Simulation summary

Formula, Space group, System, Theory, Remark, Result
Ba3MnHf2O9, P-3m1, -, r2SCAN+U, -, separation of the two highest valence bands in the VBM spin channel 0.00 eV
Ba2LaSbO6, C2/m, -, r2SCAN + spin-orbit coupling, -, VB spin splitting 0.00 meV; linear spin-splitting coefficient for holes 0.00 eV Å; spin splitting of the conduction band 0.00 meV; k-linear conduction-band spin-splitting coefficient 0.00 eV Å
PdCu5, Amm2, -, DFT (r2SCAN), -, mean net atomic charge of Pd from Bader analysis -0.35 e; mean net atomic charge of Cu from Bader analysis 0.07 e
C10H18O6, P21/c, -, r2SCAN+rVV10, -, second-order elastic constant C11 31.0 GPa; second-order elastic constant C12 7.0 GPa; second-order elastic constant C13 7.1 GPa; second-order elastic constant C22 30.0 GPa; second-order elastic constant C23 14.1 GPa; second-order elastic constant C33 38.9 GPa
La2Pd4AgAl3, P-4m2, -, DFT (r2SCAN), -, average QTAIM atomic volume of La 22.2 Å3; average QTAIM atomic volume of Pd 26.1 Å3; average QTAIM atomic volume of Ag 20.3 Å3; average QTAIM atomic volume of Al 10.5 Å3
Ra2MgWO6, Fm-3m, -, DFT (r2SCAN), -, V/N 14.0 A^3/atom
Y3Mg3PtCuZn, P-6, -, DFT (r2SCAN), -, occupation n_4d per Y atom 2.4; DOS-weighted average of E − EF over occupied Y 4d states -1.82 eV; occupation n_5d per Pt atom 9.1; DOS-weighted average of E − EF over occupied Pt 5d states -3.61 eV; occupation n_3d per Cu atom 9.8; DOS-weighted average of E − EF over occupied Cu 3d states -3.12 eV
SrGe(AsO4)2, C2/m, -, DFT (r2SCAN), -, E(VB) − E(VB−1) 0.10 eV
NaCrSnSe4, Pm, 119Sn Mössbauer parameters, r2SCAN+rVV10, -, Sn isomer shift δ (vs. CaSnO3 or SnO2) 1.42 mm/s; quadrupole splitting (QS) at the Sn site -0.03 mm/s; Vzz at the Sn nucleus 0.34 ×10²¹ V/m²; Sn-site field-gradient asymmetry parameter 0.27
YPt4In, F-43m, -, DFT (r2SCAN), -, Y 4d projected DOS at the Fermi level (states/eV per Y atom) 0.34; Pt 5d projected DOS at the Fermi level (states/eV per Pt atom) 0.45; In 5s projected DOS at the Fermi level (states/eV per In atom) 0.056; In 5p projected DOS at the Fermi level (states/eV per In atom) 0.65
Sc4MnRu3, I4/mmm, -, DFT (r2SCAN), -, Vzz at the Sc nucleus -0.84 ×10²¹ V/m²; Sc-site field-gradient asymmetry parameter 0.59; magnitude of e²qQ/h at the Sc site 4.45 MHz; highest Sc NQR frequency 0.919 MHz
Y3Pt4Ga2, C2/m, -, DFT (r2SCAN), -, DOS(EF) 0.64 per eV per atom
LaIrZn11, C2/m, -, DFT (r2SCAN), -, E_form -0.27 eV atom⁻¹
LaRh2SnSb, P4/nmm, -, DFT (r2SCAN), -, plasma energy 3.66 eV; rms band velocity at the Fermi level 4.56 ×10⁵ m/s; bulk resistivity × electron mean free path 17.6 ×10⁻¹⁶ Ω m²; plasma frequency along the direction where it is lowest 2.23 eV; maximum plasma frequency 4.20 eV; ρλ product along the best axis 13.4 ×10⁻¹⁶ Ω m²
Cr3Fe, Cmmm, -, DFT (r2SCAN), -, Cr 3d projected DOS at the Fermi level (states/eV per Cr atom) 0.16; Fe 3d projected DOS at the Fermi level (states/eV per Fe atom) 0.44
CaMnPa2O8, Cmmm, -, DFT (r2SCAN), -, Mn spin moment magnitude (with SOC) 2.58 Bohr magnetons
C-type Pu2O3, -, -, r2SCAN+U, -, average QTAIM atomic volume of Pu 19.7 Å3; average QTAIM atomic volume of O 15.0 Å3
NbNiPt2, Pmmn, -, DFT (r2SCAN), -, volume-normalized absorption cross section of a small nanosphere in water (400–700 nm) 7.6 μm²/μm³; volume-normalized absorption cross section of a small nanosphere in water (700–1350 nm) 3.2 μm²/μm³
C10H7O5W, P-1, -, r2SCAN+rVV10, -, E_form -0.37 eV atom⁻¹
K3Cr(PO4)2, C2/m, -, r2SCAN+U shifted to the HSE06 gap, -, "n (λ = 589 nm, E at 23° to c) 1.67; refractive index at 589 nm nearly normal to the ac plane 1.69; n(589 nm) at 23° from the a axis 1.69"
BaGd2CoO5, Immm, -, r2SCAN+U, -, occupation n_3d per Co atom 7.2; Co 3d-band center vs. VBM (occupied states) -2.87 eV; occupation n_2p per O atom 5.0; O 2p-band center vs. VBM (occupied states) -2.72 eV
Cs3(B12H12)At, R-3m, -, DFT (r2SCAN), -, m* of holes parallel to the (001) plane 1.6 mₑ; mh* along c 1.8 mₑ
InGa4Bi, P6/mmm, -, DFT (r2SCAN), -, volume-normalized absorption cross section of a small nanosphere in water (400–700 nm) 6.7 μm²/μm³; volume-normalized absorption cross section of a small nanosphere in water (700–1350 nm) 2.0 μm²/μm³
Cs3Ag2PbBr9, P-3m1, -, r2SCAN+rVV10, -, volume-normalized absorption cross section of a small nanosphere in water (400–700 nm) 7.0 μm²/μm³; volume-normalized absorption cross section of a small nanosphere in water (700–1350 nm) 24 μm²/μm³
NaTl5Br6, C2/m, -, r2SCAN+rVV10, -, energy above hull (E_hull) 35 meV atom⁻¹; cohesion energy 2.88 eV atom⁻¹; theoretical density 6.20 g/cc; ΔHf (incl. SOC) -0.990 eV atom⁻¹
TlBiSnS3, P21/m, -, r2SCAN+rVV10 shifted to the HSE06 gap, -, long-wavelength refractive index 3.57; clamped-ion dielectric permittivity ε(∞) 12.7; n(589 nm) 4.63; long-wavelength refractive-index anisotropy 0.218; birefringence at 589 nm 0.544; threshold energy for direct absorption of 1 per micrometer 1.53 eV
CaInSb, Cmcm, -, r2SCAN+rVV10, "metallic, and in good metals electrons carry most of the heat", ratio of bulk modulus to shear modulus 1.59; longitudinal speed of sound 4.02 km/s; transverse elastic wave velocity vt 2.35 km/s; Debye-averaged speed of sound 2.61 km/s; TD 248 K; minimal lattice thermal conductivity (k_min) 0.50 W m⁻¹ K⁻¹
Zn2GeO4, P4122, -, DFT (r2SCAN), -, m* of holes parallel to the (001) plane 1.5 mₑ
CsRb2Br3, Immm, -, r2SCAN+rVV10, -, E(VB) − E(VB−1) 0.00 eV
Hg3VSe2F6, C2/m, -, r2SCAN+U+rVV10, -, saturation magnetisation μ_0M_s 0.056 T
BiCrTaO6, Cmm2, -, r2SCAN+U shifted to the HSE06 gap, -, long-wavelength refractive index 2.48; clamped-ion dielectric permittivity ε(∞) 6.13; n(589 nm) 2.30; long-wavelength refractive-index anisotropy 0.242; birefringence at 589 nm 0.147; threshold energy for direct absorption of 1 per micrometer 1.50 eV
Ba2Ag5AmS6, C2/m, -, DFT (r2SCAN), -, density of states at the Fermi level with spin-orbit coupling 0.18 per eV per atom